Q: What does r²SCAN give for an O atom (bonded to 2 In and 1 Ga; 2.76 Å from the defect) at an O vacancy holding two H (charge +2; as one H on metal and a hydroxyl; the missing O was bonded to 4 In; nearest metals In at 2.1 Å, In at 2.3 Å, In at 2.5 Å, In at 2.6 Å and Ga at 3.3 Å) in In-Ga-Zn oxide (amorphous, 4:1:1 metal atomic ratio) (remark: not checked against measurements; a learned potential made the glass; without the cell's charged background, about 0.2 eV higher per unit of positive charge; with the core hole its sign may differ)?
A: The initial-state contribution to the O 1s binding energy shift from the average over O atoms in the defect-free film is 0.31 eV and the initial-state O 1s core-level binding energy shift relative to the same atom in the defect-free structure is 0.08 eV.

Task: estimate the r²SCAN result for an O atom (bonded to 3 Ga; 3.84 Å from the defect) at interstitial H (charge +1; as a hydroxyl; nearest metals Ga at 2.3 Å, Zn at 2.4 Å, Zn at 2.8 Å, Ga at 3.0 Å and Ga at 3.3 Å) in gallium zinc oxide (amorphous, 5 Ga per 1 Zn) (remark: not checked against measurements; a learned potential made the glass; without the cell's charged background, about 0.2 eV higher per unit of positive charge; with the core hole its sign may differ).
Answer: initial-state contribution to the O 1s binding energy shift from the average over O atoms in the defect-free film 0.14 eV and initial-state O 1s core-level binding energy shift relative to the same atom in the defect-free structure 0.26 eV

Q: What does r²SCAN give for an O atom (bonded to 1 Ga and 3 Zn; 3.02 Å from the defect) at an O vacancy holding one H (charge -1; as H on metal; the missing O was bonded to 2 Ga and 2 Zn; nearest metals Ga at 1.8 Å, Zn at 2.2 Å, Ga at 2.4 Å, Zn at 3.3 Å and Ga at 3.6 Å) in In-Ga-Zn oxide (amorphous, 1:3:2 metal atomic ratio) (remark: not checked against measurements; a learned potential made the glass; metals trap two of the electrons, and in HSE06 such forms are almost never as stable as charge +1; without the cell's charged background, about 0.2 eV higher per unit of positive charge; with the core hole its sign may differ)?
A: The initial-state contribution to the O 1s binding energy shift from the average over O atoms in the defect-free film is -0.55 eV and the initial-state O 1s core-level binding energy shift relative to the same atom in the defect-free structure is -0.11 eV.

Q: What does r²SCAN give for an O atom (bonded to 2 In and 1 Ga; 3.46 Å from the defect) at an O vacancy with one H 2.8 Å away (charge -1; as H on metal; the missing O was bonded to 2 In and 2 Ga; the metals nearest to the vacant site are In at 1.8 Å, Ga at 1.9 Å, In at 2.2 Å, Ga at 2.5 Å and Ga at 3.6 Å) in indium gallium oxide (amorphous, 2 In per 1 Ga) (remark: not checked against measurements; a learned potential made the glass; metals trap two of the electrons, and in HSE06 such forms are almost never as stable as charge +1; includes a lasting rearrangement of the glass; without the cell's charged background, about 0.2 eV higher per unit of positive charge; with the core hole its sign may differ)?
A: The initial-state contribution to the O 1s binding energy shift from the average over O atoms in the defect-free film is -0.34 eV and the initial-state O 1s core-level binding energy shift relative to the same atom in the defect-free structure is 0.32 eV.

Task: estimate the r²SCAN result for an O atom (bonded to 3 In and 1 Zn; 2.96 Å from the defect) at interstitial H (charge +1; as a hydroxyl; nearest metals Ga at 2.4 Å, Ga at 2.6 Å, In at 2.7 Å, Ga at 2.8 Å and Ga at 3.0 Å) in In-Ga-Zn oxide (amorphous, 2:3:1 metal atomic ratio) (remark: not checked against measurements; a learned potential made the glass; without the cell's charged background, about 0.2 eV higher per unit of positive charge; with the core hole its sign may differ).
Answer: initial-state contribution to the O 1s binding energy shift from the average over O atoms in the defect-free film 0.31 eV and initial-state O 1s core-level binding energy shift relative to the same atom in the defect-free structure -0.18 eV

Q: What does r²SCAN give for an O atom (bonded to 3 In and 1 Zn; 2.90 Å from the defect) at an O vacancy (charge +2; the missing O was bonded to 2 In and 1 Ga; nearest metals Ga at 1.3 Å, In at 2.4 Å, In at 2.5 Å, Zn at 2.9 Å and In at 3.3 Å) in In-Ga-Zn oxide (amorphous, 10:1:1 metal atomic ratio) (remark: not checked against measurements; a learned potential made the glass; includes a lasting rearrangement of the glass; without the cell's charged background, about 0.2 eV higher per unit of positive charge; with the core hole its sign may differ)?
A: The initial-state contribution to the O 1s binding energy shift from the average over O atoms in the defect-free film is 0.41 eV and the initial-state O 1s core-level binding energy shift relative to the same atom in the defect-free structure is 0.17 eV.

Task: estimate the r²SCAN result for an O atom (bonded to 2 In and 2 Zn; 3.47 Å from the defect) at interstitial H (charge -1; as H on metal; nearest metals In at 1.8 Å, In at 1.9 Å, Zn at 3.0 Å, In at 3.2 Å and Ga at 3.2 Å) in In-Ga-Zn oxide (amorphous, 3:2:1 metal atomic ratio) (remark: not checked against measurements; a learned potential made the glass; usually not the lowest form at this charge; includes a lasting rearrangement of the glass; without the cell's charged background, about 0.2 eV higher per unit of positive charge; with the core hole its sign may differ).
Answer: initial-state contribution to the O 1s binding energy shift from the average over O atoms in the defect-free film 0.06 eV and initial-state O 1s core-level binding energy shift relative to the same atom in the defect-free structure 0.06 eV

Task: estimate the r²SCAN result for an O atom (neighbours Ga at 1.94 Å (which has 3 O), In at 2.13 Å (5 O), In at 2.17 Å (6 O); 2.64 Å from the defect) at an O vacancy holding one H (charge -1; as H on metal; the missing O was bonded to 2 In and 2 Ga; nearest metals Ga at 1.9 Å, In at 2.1 Å, In at 2.2 Å, Ga at 2.3 Å and Ga at 3.6 Å) in indium gallium oxide (amorphous, 1 In per 1 Ga) (remark: not checked against measurements; a learned potential made the glass; metals trap two of the electrons, and in HSE06 such forms are almost never as stable as charge +1; without the cell's charged background, about 0.2 eV higher per unit of positive charge; with the core hole its sign may differ).
Answer: initial-state contribution to the O 1s binding energy shift from the average over O atoms in the defect-free film -0.66 eV and initial-state O 1s core-level binding energy shift relative to the same atom in the defect-free structure -1.21 eV

Task: estimate the r²SCAN result for an O atom (bonded to 4 Zn; 3.52 Å from the defect) at an O vacancy with one H 2.7 Å away (charge -1; as H on metal; the missing O was bonded to 4 Zn; the metals nearest to the vacant site are Zn at 1.6 Å, Zn at 1.7 Å, Zn at 1.7 Å, Zn at 2.8 Å and Zn at 3.1 Å) in indium zinc oxide (amorphous, 1 In per 5 Zn) (remark: not checked against measurements; a learned potential made the glass; metals trap two of the electrons, and in HSE06 such forms are almost never as stable as charge +1; without the cell's charged background, about 0.2 eV higher per unit of positive charge; with the core hole its sign may differ).
Answer: initial-state contribution to the O 1s binding energy shift from the average over O atoms in the defect-free film 0.11 eV and initial-state O 1s core-level binding energy shift relative to the same atom in the defect-free structure 0.16 eV

Q: What does r²SCAN give for an O atom (bonded to 3 In; 3.42 Å from the defect) at interstitial H (charge +1; as a hydroxyl; nearest metals Zn at 2.3 Å, Zn at 2.4 Å, In at 2.6 Å, In at 2.8 Å and In at 2.9 Å) in indium zinc oxide (amorphous, 1 In per 3 Zn) (remark: not checked against measurements; a learned potential made the glass; without the cell's charged background, about 0.2 eV higher per unit of positive charge; with the core hole its sign may differ)?
A: The initial-state contribution to the O 1s binding energy shift from the average over O atoms in the defect-free film is -0.24 eV and the initial-state O 1s core-level binding energy shift relative to the same atom in the defect-free structure is 0.28 eV.

Q: What does r²SCAN give for an O atom (bonded to 3 In; 3.42 Å from the defect) at interstitial H (charge -1; as a hydroxyl; nearest metals In at 2.6 Å, In at 3.0 Å, In at 3.0 Å, In at 3.3 Å and In at 3.3 Å) in amorphous In-Zn oxide (In:Zn = 5:1) (remark: not checked against measurements; a learned potential made the glass; the structure isn't a minimum in HSE06; it may ionize in a larger cell; metals trap two of the electrons, and in HSE06 such forms are almost never as stable as charge +1; includes a lasting rearrangement of the glass; without the cell's charged background, about 0.2 eV higher per unit of positive charge; with the core hole its sign may differ)?
A: The initial-state contribution to the O 1s binding energy shift from the average over O atoms in the defect-free film is 0.35 eV and the initial-state O 1s core-level binding energy shift relative to the same atom in the defect-free structure is 0.55 eV.

Q: What does r²SCAN give for an O atom (bonded to 3 In; 3.18 Å from the defect) at interstitial H (charge +1; as a hydroxyl; nearest metals Zn at 2.3 Å, In at 2.6 Å, In at 2.7 Å, In at 2.7 Å and In at 2.8 Å) in indium zinc oxide (amorphous, 2 In per 1 Zn) (remark: not checked against measurements; a learned potential made the glass; the structure isn't a minimum in HSE06; without the cell's charged background, about 0.2 eV higher per unit of positive charge; with the core hole its sign may differ)?
A: The initial-state contribution to the O 1s binding energy shift from the average over O atoms in the defect-free film is 0.22 eV and the initial-state O 1s core-level binding energy shift relative to the same atom in the defect-free structure is 0.01 eV.